Computed values

Calculations on an O atom (bonded to 1 In, 2 Ga and 1 Zn; 2.76 Å from the defect) at an O vacancy (charge +2; the missing O was bonded to 1 Ga and 2 Zn; nearest metals Zn at 2.4 Å, Zn at 2.5 Å, Ga at 2.7 Å, In at 2.9 Å and Ga at 3.4 Å) in amorphous In-Ga-Zn-O (In:Ga:Zn = 5:1:3) with LAK on r²SCAN geometries (remark: such values missed their lab check; a learned potential made the glass; the sign means little, as η is near 1) yield a ¹⁷O quadrupole coupling C_Q (eQV_zz/h) of 3.19 MHz.

Calculations on an O atom (bonded to 1 In, 1 Ga and 2 Zn; 2.88 Å from the defect) at an O vacancy holding one H (charge +1; as H on metal; the missing O was bonded to 1 Ga and 2 Zn; nearest metals Ga at 1.5 Å, Zn at 2.0 Å, Zn at 2.6 Å, Ga at 2.9 Å and Ga at 2.9 Å) in amorphous InGaZnO4 (cooled at 3 K/ps) with r2SCAN meta-GGA (remark: such values missed their lab check; a learned potential made the glass; includes a lasting rearrangement of the glass) yield a ¹⁷O quadrupole coupling C_Q (eQV_zz/h) of -1.53 MHz and a quadrupolar asymmetry parameter ηQ of 0.12.

With HSE06 on r²SCAN geometries, we obtain for an O atom (bonded to 2 In and 1 Ga; 3.15 Å from the defect) at an O vacancy (charge 0; the missing O was bonded to 1 In and 2 Ga; nearest metals In at 1.1 Å, Ga at 1.5 Å, Ga at 3.2 Å, Ga at 3.3 Å and Ga at 3.4 Å) in amorphous In-Ga-Zn-O (In:Ga:Zn = 1:4:1) (remark: such values missed their lab check; a learned potential made the glass; includes a lasting rearrangement of the glass) a ¹⁷O quadrupole coupling C_Q (eQV_zz/h) of 5.00 MHz.

With r2SCAN meta-GGA, we obtain for an O atom (bonded to 3 In and 1 Zn; 3.59 Å from the defect) at an O vacancy (charge 0; the missing O was bonded to 1 In and 2 Zn; nearest metals In at 1.7 Å, Zn at 1.7 Å, Zn at 2.6 Å, In at 3.5 Å and In at 3.6 Å) in amorphous In-Zn-O with In:Zn = 5:1 (remark: such values missed their lab check; a learned potential made the glass; the sign means little, as η is near 1) a ¹⁷O quadrupole coupling C_Q (eQV_zz/h) of -1.96 MHz and a quadrupolar asymmetry parameter ηQ of 0.93.

With HSE06 on r²SCAN geometries, we obtain for an O atom (bonded to 3 In and 1 Ga; 2.94 Å from the defect) at an O vacancy holding two H (charge +2; as one H on metal and a hydroxyl; the missing O was bonded to 2 In, 1 Ga and 1 Zn; nearest metals In at 1.6 Å, Ga at 2.4 Å, In at 2.5 Å, Zn at 2.8 Å and In at 3.7 Å) in amorphous In-Ga-Zn-O (In:Ga:Zn = 4:1:1) (remark: such values missed their lab check; a learned potential made the glass) a ¹⁷O quadrupole coupling C_Q (eQV_zz/h) of 3.74 MHz.

With LAK on r²SCAN geometries, we obtain for an O atom (bonded to 3 In and 1 Zn; 3.71 Å from the defect) at interstitial H (charge -1; as H on metal; nearest metals In at 1.8 Å, In at 2.1 Å, Zn at 2.5 Å, Ga at 2.5 Å and Zn at 3.2 Å) in amorphous In-Ga-Zn-O (In:Ga:Zn = 4:2:3) (remark: such values missed their lab check; a learned potential made the glass; usually not the lowest form at this charge) a ¹⁷O quadrupole coupling C_Q (eQV_zz/h) of -1.57 MHz.

Calculations on an O atom (bonded to 2 Ga and 2 Zn at 1.83 to 2.16 Å) in amorphous In-Ga-Zn-O (In:Ga:Zn = 3:2:1) (no defects, quench #1) with HSE06 on r²SCAN geometries (remark: such values missed their lab check; a learned potential made the glass) yield a ¹⁷O quadrupole coupling C_Q (eQV_zz/h) of -3.29 MHz.

With HSE06 on r²SCAN geometries, we obtain for an O atom (bonded to 1 In, 2 Ga and 1 Zn; 2.96 Å from the defect) at an O vacancy holding one H (charge +1; as H on metal; the missing O was bonded to 2 In and 1 Ga; nearest metals Ga at 1.8 Å, In at 2.1 Å, In at 2.2 Å, Ga at 3.1 Å and Ga at 3.2 Å) in amorphous In-Ga-Zn-O (In:Ga:Zn = 1:3:2) (remark: such values missed their lab check; a learned potential made the glass) a ¹⁷O quadrupole coupling C_Q (eQV_zz/h) of -1.52 MHz.

With LAK on r²SCAN geometries, we obtain for an O atom (bonded to 2 In and 1 Ga at 1.82 to 2.12 Å) in amorphous In-Ga-Zn oxide (In:Ga:Zn = 2:1:1) (defect-free, quenched sample 7) (remark: such values missed their lab check; a learned potential made the glass; the sign means little, as η is near 1) a ¹⁷O quadrupole coupling C_Q (eQV_zz/h) of -3.11 MHz.

With HSE06 on r²SCAN geometries, we obtain for an O atom (bonded to 3 Zn; 3.12 Å from the defect) at an O vacancy (charge 0; the missing O was bonded to 1 In, 2 Ga and 1 Zn; nearest metals Ga at 1.6 Å, In at 1.6 Å, Zn at 1.9 Å, Ga at 3.2 Å and Ga at 3.2 Å) in amorphous In-Ga-Zn-O (In:Ga:Zn = 1:2:1) (remark: such values missed their lab check; a learned potential made the glass; includes a lasting rearrangement of the glass) a ¹⁷O quadrupole coupling C_Q (eQV_zz/h) of 4.11 MHz.

With HSE06 on r²SCAN geometries, we obtain for an O atom (bonded to 2 In and 1 Zn; to 1 In, 1 Ga and 1 Zn without the defect; 2.95 Å from the defect) at an O vacancy holding two H (charge +2; as one H on metal and a hydroxyl; the missing O was bonded to 4 In; nearest metals In at 2.0 Å, In at 2.2 Å, In at 2.3 Å, In at 2.5 Å and Ga at 3.5 Å) in amorphous In-Ga-Zn-O (In:Ga:Zn = 3:1:2) (remark: such values missed their lab check; a learned potential made the glass; includes a lasting rearrangement of the glass) a ¹⁷O quadrupole coupling C_Q (eQV_zz/h) of 3.19 MHz.

With HSE06 on r²SCAN geometries, we obtain for an O atom (bonded to 2 In and 1 Ga; 3.02 Å from the defect) at interstitial H (charge -1; as a hydroxyl; nearest metals In at 2.4 Å, Ga at 2.5 Å, In at 2.5 Å, In at 2.7 Å and Ga at 3.0 Å) in amorphous In-Ga-O with In:Ga = 1:1 (remark: such values missed their lab check; a learned potential made the glass; metals trap two of the electrons, and in HSE06 such forms are almost never as stable as charge +1; includes a lasting rearrangement of the glass) a ¹⁷O quadrupole coupling C_Q (eQV_zz/h) of 4.56 MHz.

Calculations on an O atom (bonded to 3 Ga; 2.83 Å from the defect) at interstitial H (charge +1; as a hydroxyl; nearest metals Ga at 2.4 Å, Zn at 2.5 Å, Ga at 2.7 Å, Ga at 2.8 Å and Zn at 2.8 Å) in amorphous Ga-Zn-O with Ga:Zn = 2:1 with LAK on r²SCAN geometries (remark: such values missed their lab check; a learned potential made the glass) yield a ¹⁷O quadrupole coupling C_Q (eQV_zz/h) of 4.19 MHz.

Calculations on an O atom (bonded to 4 In; 2.40 Å from the defect) at an O vacancy holding two H (charge 0; as two H on metals; the missing O was bonded to 4 In; nearest metals In at 2.0 Å, In at 2.2 Å, In at 2.3 Å, In at 2.6 Å and In at 3.7 Å) in amorphous-phase In2O3 with LAK on r²SCAN geometries (remark: such values missed their lab check; a learned potential made the glass) yield a ¹⁷O quadrupole coupling C_Q (eQV_zz/h) of -2.44 MHz.

Calculations on an O atom (bonded to 3 Ga at 1.87 to 1.95 Å) (the 3rd highest in coupling of 3 such) in amorphous-phase Ga2O3 (no defects, quench #1) with HSE06 on r²SCAN geometries (remark: such values missed their lab check; a learned potential made the glass) yield a ¹⁷O quadrupole coupling C_Q (eQV_zz/h) of 5.55 MHz.

Calculations on an O atom (bonded to 3 In and 1 Ga; 3.50 Å from the defect) at interstitial H (charge +1; as a hydroxyl; nearest metals In at 2.8 Å, Ga at 2.9 Å, In at 2.9 Å, In at 3.1 Å and In at 3.1 Å) in amorphous In-Ga-O with In:Ga = 3:1 with LAK on r²SCAN geometries (remark: such values missed their lab check; a learned potential made the glass; includes a lasting rearrangement of the glass) yield a ¹⁷O quadrupole coupling C_Q (eQV_zz/h) of 2.24 MHz.